Computed values

CaZrTeO6 (space group P312) by PET-MAD-S 1.6 (machine-learned potential) → Hill shear modulus 49.90 GPa, VRH-averaged elastic modulus E 128.6 GPa, elastic constant C11 242.3 GPa, elastic constant C12 119.1 GPa, elastic constant C13 51.39 GPa, elastic constant C33 102.6 GPa